vanadyl molybdate (VMoO5) (space group P4/n, #85) by DFT (PBE) -> formation energy per atom -2.15 eV per atom
1T-zirconium diselenide (space group P-3m1, #164) by r2SCAN meta-GGA -> formation energy per atom -1.58 eV per atom
CuSe3Br (space group Pmna, #53) by revPBE+D3 -> formation energy per atom -0.06 eV per atom
α-germanium telluride (space group R3m, #160) by vdW-DF3-opt2 -> formation energy per atom -0.11 eV per atom [experiment: formation enthalpy = -7.8 kcal/mol (298 K)]